DFT results

## FITeZr (R3m), R3m-type order, 55% pairs of dissimilar atoms
HSE06+D3 results
total energy with respect to the R3m configuration with 40% unlike-atom pairs: 10.65 meV/atom

## Cd<sub>2</sub>MgTe<sub>4</sub>Zn (R3m), R3m-type order, 20% pairs of dissimilar atoms
PBEsol results
total energy with respect to the R3m configuration with 40% unlike-atom pairs: 1.780 meV/atom

## BiNaS<sub>2</sub> (R3m), R3m-type order, 55% pairs of dissimilar atoms
PET-OMAD-S (machine-learned potential) results
total energy with respect to the R3m configuration with 40% unlike-atom pairs: 24.05 meV/atom

## BaLa<sub>2</sub>N<sub>2</sub>O<sub>2</sub>Sr (R3m), R3m-type order, 30% pairs of dissimilar atoms
HSE06 results
total energy with respect to the R3m configuration with 40% unlike-atom pairs: 51.80 meV/atom

## Ge<sub>2</sub>SeTe (Pm)
vdW-DF2 results
remark: doubtful: it includes the strain energy of another functional's geometry
total energy with respect to the R3m configuration with 40% unlike-atom pairs: -5.607 meV/atom